First-principles data

| crystal | space group | functional | result |
|---|---|---|---|
| Sr2Sb2O7 weberite | - | HSEsol | magnetization M 0.0 μB per atom |
| Sc5NbRu6 | Immm | r2SCAN meta-GGA | average volume per atom 16 Å³ per atom |